Calculated properties

According to PBEsol, a (1 1 1)-oriented cubic Sr2FeH6 surface (space group Fm-3m, no. 225) (8.6-Å-thick slab) (remark: doubtful) has an ionisation energy of 2.4 eV.
According to LDA, a 2D sheet of rhombohedral GeTiO3 (space group R-3, no. 148) (1-layer) has an ionisation energy of 5.8 eV.
According to HSE06@PBE, the (1 1 0) surface of hafnon (hafnium silicate) (4.6-Å-thick slab) has an ionisation energy of 9.1 eV.
According to PBE0@PBE, the (100) surface of BaCdAsF (space group P4/nmm) (4.4 Å film) has an ionisation energy of 4.4 eV.
According to HSE06@PBE, a 2D sheet of trigonal CdBrI (space group P3m1, no. 156) (2 layers thick) (remark: doubtful) has an ionisation energy of 7.1 eV.
At the PBEsol level, a (11-20)-oriented trigonal MgCdTe2 surface (space group P3m1, no. 156) (9.2-Å-thick slab) shows an ionisation energy of 5.7 eV.
At the PBE level, a (11-20)-oriented trigonal Ge2SiC surface (space group P3m1, no. 156) (7.0-Å-thick slab) shows an ionisation energy of 4.6 eV.
At the r2SCAN level, the (100) surface of monoclinic AlNbO4 (space group C2/m) (11.6 Å film) shows an ionisation energy of 8.1 eV.
According to PBEsol, a (0 1 0)-oriented monoclinic AlGa3N4 surface (space group Cm, no. 8) (7.9-Å-thick slab) has an ionisation energy of 5.8 eV.
At the PBEsol level, a (1 0 0)-oriented wurtzite-derived magnesium germanium nitride surface (13.7-Å-thick slab) shows an ionisation energy of 4.9 eV.
At the PBE+D3(BJ) level, a 2D sheet of rhombohedral ZnTiSb2 (space group R3m, no. 160) (2 layers thick) (remark: doubtful) shows an ionisation energy of 4.4 eV.
At the PBEsol level, a (1 0 0)-oriented tetragonal Al3PAs2 surface (space group I-4m2, no. 119) (4.0-Å-thick slab) shows an ionisation energy of 5.7 eV.
At the LDA level, a (0 0 1)-oriented rock salt calcium selenide surface (space group Fm-3m, no. 225) (5.9-Å-thick slab) shows an ionisation energy of 5.2 eV.
According to HSE06@PBE, the (11-20) surface of KYF4 (space group R-3m) (5.9 Å film) has an ionisation energy of 9.6 eV.
According to r2SCAN, a (0 0 1)-oriented β-TaNO surface (space group P2_1/c, no. 14) (10.3-Å-thick slab) has an ionisation energy of 7.2 eV.
According to HSE06, a 2D sheet of hexagonal MoSeTe (space group P6_3mc, no. 186) (2 layers thick) (remark: doubtful) has an ionisation energy of 4.5 eV.